Calculated properties

We ran r2SCAN on r2SCAN+rVV10 geometries on the reaction Ge-Ge + H2S → Ge-SH + H-Ge of one molecule with one Ge-Ge bond in amorphous GeSe (at one 2.5 Å bond picked for a low product and as typical, with the attacked Ge bonded to 3 Se and 1 Ge, and the leaving Ge to 4 Ge at angles of 82°, 107° and 112° to the bond) (remark: barely checked against measurements; a learned potential made the glass; probably about 0.2 eV too low, to judge by coupled cluster on molecules) and found that its transition-state energy (relative to the free gas and the empty glass) is 2.07 eV and its activation barrier (from the molecule's lowest state beside the bond) is 0.77 eV.
We ran rev-vdW-DF2 on the reaction SiH3Cl* → SiH3* + Cl* on Co/Si-terminated CoSi(100) precovered with 3.2 Me-amd per nm² (1.56 nm² cell, Me-amd: N,N'-dimethylacetamidinate) (remark: not checked against measurements; the surface itself rearranges; the layer rearranges into a higher form than its reference, and a lower one may exist; it may split as it lands; the layer rearranges into a lower form than its reference; the layer has a lower arrangement that the search missed) and found that its reaction energy (each species adsorbed separately) is -0.86 eV.
We ran HSE06 on r2SCAN geometries on an O atom (bonded to 1 Ga and 2 Zn; 2.61 Å from the defect) at interstitial H (charge -1; as a hydroxyl; nearest metals Zn at 2.4 Å, Zn at 2.4 Å, Ga at 2.5 Å, Zn at 2.9 Å and Zn at 3.1 Å) in amorphous Ga-Zn-O with Ga:Zn = 1:2 (remark: such values missed their lab check; a learned potential made the glass; metals trap two of the electrons, and in HSE06 such forms are almost never as stable as charge +1; includes a lasting rearrangement of the glass) and found that its quadrupole coupling C_Q of ¹⁷O is 5.07 MHz.
When O-deficient, La-doped monoclinic ZrO2 (P21/c), 6.25% of cation sites holding La and 1.56% of O sites empty for charge neutrality (clamped to the polar phase's (001) plane at +1% biaxial strain, in its own lowest orientation, one quasi-random Zr30La2O63 cell) is calculated with r2SCAN (remark: not checked against measurements), the energy relative to the polar Pca21 film is -20.9 meV per formula unit.
When the reaction Ga(SCH3)* + Cl* + CH3SH(g) → Ga(SCH3)2* + HCl(g) at a top Ga atom (originally bonded to 3 N and 2 Cl) on GaN(0001) with Cl:Ga(top) = 3:4 (1.05 nm² cell) is calculated with ωB97M-V//r2SCAN+rVV10 (remark: not checked against measurements; a state may be metastable; the polar slab has an unscreened field), the reaction energy of the ligand's uptake is 0.17 eV.
We ran HSE06 on r2SCAN geometries on an In atom (neighbours O at 2.09, 2.11, 2.16, 2.20 and 2.25 Å; nearest metal In at 3.20 Å; 3.62 Å from the defect) at an O vacancy with one H 3.6 Å away (charge 0; as H on metal; the missing O was bonded to 3 In; the metals nearest to the vacant site are In at 2.0 Å, In at 2.0 Å, In at 2.7 Å, In at 3.4 Å and In at 3.5 Å) in amorphous In-Zn-O with In:Zn = 2:1 (remark: not checked against measurements; a learned potential made the glass; it may ionize in a larger cell; this method's Ga and In couplings were 30 to 70% too small in two measured radicals; the isotropic part lacks core polarization; this form is never the stable one in HSE06) and found that its isotropic ¹¹⁵In hyperfine coupling is 52.3 MHz, its principal ¹¹⁵In hyperfine value (smallest in size) is 50.5 MHz, its principal ¹¹⁵In hyperfine value (middle in size) is 50.8 MHz and its principal ¹¹⁵In hyperfine value (largest in size) is 55.7 MHz.
We ran RPBE//rev-vdW-DF2 on the step ZrBr4* + H* → ZrBr3* + HBr* on ZrSi2(021) in the setting with c < a < b, Si-terminated (remark: this method puts whole depositions too far uphill) and found that its reaction energy (each species adsorbed separately) is 1.15 eV.
When an O atom (bonded to C, and to Al of the surface; O-C 1.33 Å, O-surface Al 1.77 Å; one of 2 alike) of intact adsorbed Mo(CO)6 on bare AlN(10-10) (coverage 1.08 per nm²) is calculated with HSE06 ΔSCF on r2SCAN+rVV10 geometries (remark: its lab check passed, but had no case like this; a bond of the surface opens), the core-level O 1s binding energy (from the vacuum level of the adsorbate-free surface, calibrated to one measured line) is 535.92 eV.
We ran r2SCAN on La located at the Σ7 (321)[-111] symmetrical tilt grain boundary in body-centred cubic Mo (one solute atom per 0.93 nm²) (remark: only its sign was checked against measurements) and found that its Rice-Wang change in the work of separation per solute atom (negative if embrittling) (solute at its most stable site on either fracture surface) is -2.74 eV and its change in the work of separation per area (solute at its most stable site on either fracture surface) is -0.47 J/m².
We ran r2SCAN on cleavage through a sheet of Be on Cu sites in the (100) plane of Cu in Fm-3m (3.92 Be per nm² or 1 per 4 primitive cells of the plane, neutral cell, cut between atomic planes 1.79 Å apart) and found that its traction (at a rigid opening of 2.2 Å) is 5.09 GPa.
We ran r2SCAN+rVV10 on Cd-doped wurtzite ZnO with Cd on 8.33% of cation sites ((0001) film at -3% biaxial strain, one quasi-random Zn44Cd4O48 cell, uniform polarization reversal through the layered hexagonal structure) (remark: not checked against measurements) and found that its switching barrier is 375.2 meV per formula unit, its energy of the reversed state relative to the start, with the dopants left in place is 0.0 meV per formula unit and its spontaneous polarization (half the charge switched along c) is 97.2 μC/cm².
When an ordered monolayer of the amine C12H27N (R-NH2 → RNH2*, R = dodecyl) on clean θ-TaN(0001) (Ta-terminated) (5.38 molecules per nm², 2 per cell) is calculated with r2SCAN+rVV10 on rev-vdW-DF2 geometries (remark: not checked against measurements; the uncoated surface has a lower, rebuilt form), the reaction energy per molecule (from the uncoated surface and the gas, negative if favourable) is -2.03 eV.
When an O dangling bond (backed by two Hf) (charge 0; spin moment 1 μB; 1.2 Å into the amorphous HfO2 from the interface; nearest its centre are O at 0.0 Å, Hf at 2.1 Å and Hf at 2.2 Å) in a stack of amorphous HfO2 film on a monolayer of MoS2 is calculated with PBEsol on HSE06+D3(BJ) geometries (remark: atoms' shifts narrowly missed their lab check; one small model of the interface), the initial-state O 1s binding-energy shift caused by the defect (one atom 0.0 Å from the defect's centre) is 0.00 eV, the initial-state Hf 4f binding-energy shift caused by the defect (one atom 2.1 Å from the defect's centre) is -0.17 eV, the initial-state Hf 4f binding-energy shift caused by the defect (one atom 2.2 Å from the defect's centre) is -0.11 eV, the initial-state O 1s binding-energy shift caused by the defect (one atom 2.5 Å from the defect's centre) is 0.28 eV, the initial-state O 1s binding-energy shift caused by the defect (mean over 2 atoms 2.7 Å from the defect's centre, the lower in value of 2 sorts there) is -0.14 eV and the initial-state O 1s binding-energy shift caused by the defect (one atom 2.7 Å from the defect's centre, the higher in value of 2 sorts there) is 0.15 eV.
We ran HSE06 on the point defect Cd_{Zr} in baddeleyite (ZrO2) (net spin 1 μB at charge -1 and 0 μB at charge -2) (remark: one charge is never the lowest (negative U); such values missed their lab check) and found that its relaxation energy (charge -1, from the geometry of charge -2) is 0.95 eV, its Huang Rhys factor (charge -1, from the geometry of charge -2) is 24, its effective phonon energy (charge -1, along the -1/-2 configuration coordinate) is 33 meV, its relaxation energy (charge -2, from the geometry of charge -1) is 1.34 eV, its Huang Rhys factor (charge -2, from the geometry of charge -1) is 32 and its effective phonon energy (charge -2, along the -1/-2 configuration coordinate) is 36 meV.
We ran r2SCAN with HSE06 band edges on Co on In's site in ZnInGaO4 in R3m (in the growth that favours it most, with chemical potentials relative to the elements of 0 eV for Co and -0.98 eV for In) (remark: not checked against measurements) and found that its formation energy with Fermi level at valence band top (charge +1) is 0.05 eV, its formation energy with Fermi level at valence band top (charge 0) is 1.21 eV, its formation energy with Fermi level at valence band top (charge -1) is 3.83 eV and its formation energy with Fermi level in mid gap is 1.21 eV.
We ran r2SCAN+rVV10 on the etch step *Ga + *OH + HBr(g) → *Ga-Br + H2O(g) (HBr turning OH into H2O) on hydroxyl-covered β-phase Ga2O3(010), terminal OH 5.8 nm⁻², bridging OH 5.8 nm⁻² (1.37 nm² cell) (remark: not checked against measurements; a better way to the gas may need less) and found that its desorption energy of the gaseous product is 1.41 eV.
We ran LAK on r2SCAN geometries on heavily tin-doped GaAs (F-43m, 1.4×10²¹ dopant atoms/cm³ on 6.25% of the arsenic sites) (periodic array of neutral dopants, at the undoped r2SCAN lattice, no spin-orbit coupling) (remark: not checked against measurements) and found that its Fermi level below the valence band edge (undoped host with as many holes in rigid bands) is 0.342 eV and its density of states at the Fermi level (undoped host with as many holes in rigid bands) is 6.5e+21 per eV per cm³.
We ran r2SCAN molecular dynamics on one impact of a neutral 50 eV Ar atom on mixed H/F-terminated Si(111) obtained by exchanging 5.2 H per nm² for F on the fully H-capped top Si atoms (incident along the normal, aimed at a point 0.1 Å from the highest Si atom, on a line that passes 0.10 Å from H 1.5 Å above the top and 0.10 Å from Si at the top, slab at 0 K, depths below the host's highest atom, negative above it) (remark: one trajectory, not a mean) and found that its distance from the projectile to its nearest atom (at 0.8 fs) is 2.95 Å, its distance from the projectile to its nearest atom (at 5 fs) is 2.31 Å, its distance from the projectile to its nearest atom (at 9.2 fs) is 1.72 Å, its distance from the projectile to its nearest atom (at 13.4 fs) is 1.31 Å, its distance from the projectile to its nearest atom (at 16.7 fs) is 1.12 Å and its distance from the projectile to its nearest atom (at 18.2 fs) is 1.22 Å.
When the reaction O-AlCl2* + H2O → O-AlCl(OH)* + HCl (co-reactant's ligand exchange; following O-H* + AlCl3 → O-AlCl2* + HCl; the grafted Al is bonded to one O and one OH of the surface) on hexagonal La2O3(0001) hydroxylated to 10.0 OH/nm² (1.20 nm² cell) is calculated with ωB97M-V//r2SCAN+rVV10 (remark: not checked against measurements), the adsorption energy before reaction (negative if bound) is -0.82 eV.
When the reaction Rh(Me-amd)(CO)2* + H* → Rh(CO)2* + HMe-amd* on Rh(111) precovered with 10.2 H per nm² (1.57 nm² cell, HMe-amd: N,N'-dimethylacetamidine, Me-amd: N,N'-dimethylacetamidinate) is calculated with r2SCAN+rVV10//rev-vdW-DF2 (remark: the same calculation in rev-vdW-DF2 missed its lab check on clean surfaces' barriers; the barrier may be far too high, as the path may not begin at the reactant's lowest pose; DFT didn't follow the whole path; the slab's lower magnetic state isn't used; the clean surface's cell may differ in width), the energy of the transition state less that on the clean surface, both relative to the gas is 0.58 eV.
When an adatom of H on free-standing monolayer ZrNCl (β) is calculated with HSE06 (remark: depends on the cell's size; the same atoms are lower as another defect; not checked against measurements), the binding energy of the free neutral atom to the sheet (positive if bound) is 0.00 eV.
We ran RPBE on 3-atom Ir cluster on the Al(111) surface (lowest form found, including any reaction with the surface) (remark: the same calculation in r2SCAN+rVV10 missed its lab check; it reacts with the surface, and a lower structure may well be missing) and found that its binding energy per atom against isolated adatoms (positive if bound) is 0.33 eV.
When the point defect Ag_{Ga} in cubic ordered Ga0.25Al0.75P in P-43m, #215 (an ordered alloy) is calculated with DD-RSH-CAM, the zero phonon line (electron capture at charge -1) is 1.16 eV, the relaxation energy (electron capture at charge -1) is 0.17 eV, the mean phonon energy (electron capture at charge -1) is 39 meV, the lower bound on the Huang Rhys factor (electron capture at charge -1) is 4.3, the classical barrier to nonradiative capture (electron capture at charge -1) is 1.46 eV and the emission peak if radiative (electron capture at charge -1) is 0.99 eV.
We ran DD-r2SCAN on F on O's site next to Lu on Hf's site in monoclinic HfO2 in P21/c (on the O site with 3 Hf neighbours at a mean 2.08 Å, net spin 1 μB at charge +1 and 0 μB at charge 0) (remark: such values missed their lab check) and found that its vertical emission energy if radiative (electron capture at charge +1) is 4.47 eV.
We ran LAK on r2SCAN geometries on a Zn atom (with a share of the trapped electrons; neighbours O at 1.92, 2.06 and 2.10 Å; nearest metal Zn at 2.40 Å; 2.42 Å from the defect) at an O vacancy holding one H (charge -1; as H on metal; the missing O was bonded to 2 Ga and 2 Zn; nearest metals Ga at 1.7 Å, Zn at 2.1 Å, Ga at 2.3 Å, Zn at 2.4 Å and Zn at 2.8 Å) in amorphous Ga-Zn-O with Ga:Zn = 1:1 (remark: such values missed their lab check; a learned potential made the glass; it may ionize in a larger cell; metals trap two of the electrons) and found that its quadrupole coupling C_Q of ⁶⁷Zn is -21.3 MHz and its field-gradient asymmetry η is 0.31.
We ran r2SCAN on HSE06 geometries on a nearest-neighbor N_{O}–H_{i} pair in C-type Y2O3 (charge -1, spin 1/2, about C1 symmetry, nucleus: Y with 5 O at 2.24 to 2.39 Å, 1 N at 2.43 Å and 1 H at 2.53 Å, with the most spin) (remark: hardly checked against measurements for such a metal; this charge is never the stable one; the orbital term is left out, and may be large; the isotropic part lacks core polarization) and found that its isotropic ⁸⁹Y hyperfine coupling a is -27.1 MHz and its axial ⁸⁹Y hyperfine coupling b (A∥ = a + 2b) is -3.87 MHz.
We ran r2SCAN+rVV10 on the point defect Ti_{i} in rhombohedral Bi2Se3 and found that its Bader charge of the Ti atom (defect charge +4) is 1.75 e, its Bader charge of the Ti atom (defect charge +3) is 1.61 e and its Bader charge of the Ti atom (defect charge +2) is 1.45 e.
When an H atom (neighbours In at 1.89 Å (which has 5 O), In at 1.97 Å (4 O); nearest O at 2.87 and 2.93 Å) at an O vacancy holding one H (charge +1; as H on metal; the missing O was bonded to 3 In and 1 Ga; nearest metals In at 2.1 Å, In at 2.1 Å, Ga at 2.4 Å, In at 2.6 Å and In at 3.6 Å) in amorphous In-Ga oxide (In:Ga = 3:1) is calculated with HSE06 on r2SCAN geometries (remark: such values missed their lab check, which had only other elements; a learned potential made the glass), the quadrupole coupling C_Q of ²H is 0.059 MHz and the field-gradient asymmetry η is 0.23.
We ran r2SCAN+rVV10//rev-vdW-DF2 on the reaction Ti(N(CH3)2)3Cp(g) + SiCl4(g) + 8 H2(g) → TiSi(s) + 3 HCN(g) + 8 CH4(g) + 4 HCl(g) (remark: this method missed its lab check, putting depositions too far uphill) and found that its electronic reaction energy is 1.58 eV, its reaction free energy with each gas at 1 bar (200 °C) is -2.17 eV, its reaction free energy with each gas at 1 bar (300 °C) is -3.03 eV and its reaction free energy with each gas at 1 bar (400 °C) is -3.86 eV.
When gaseous EtCHO (name: propanal) is calculated with G0W0@ωB97X-D3(BJ)//ωB97X-D3(BJ), the binding energy of occupied level 1 (counted from the highest, with levels of like energy grouped) is 10.3 eV, the binding energy of occupied level 2 (counted from the highest, with levels of like energy grouped) is 12.9 eV, the binding energy of occupied level 3 (counted from the highest, with levels of like energy grouped) is 13.5 eV, the binding energy of occupied level 4 (counted from the highest, with levels of like energy grouped) is 13.8 eV, the binding energy of occupied level 5 (counted from the highest, with levels of like energy grouped) is 13.9 eV and the binding energy of occupied level 6 (counted from the highest, with levels of like energy grouped) is 15.6 eV.
When the gas-phase ion-pair formation e⁻ + V(NtBu)H3 → V(NtBu)H2⁺ (rearranged) + H⁻ + e⁻ is calculated with r2SCAN-D4//ωB97X-D3(BJ) (remark: not checked against measurements; the double hybrid and the other functionals disagree), the thermochemical threshold energy at 0 K is 7.99 eV.
We ran RPBE//rev-vdW-DF2 on the reaction CH3OH* → CH3O* + H* on Ru(10-15) precovered with 1.8 acac per nm² (1.69 nm² cell, acac: acetylacetonate) (remark: the barrier may be too high, as the path starts above the reactants' lowest state; the clean surface's cell may differ in width) and found that its energy of the transition state less that on the clean surface, both relative to the gas is 0.22 eV.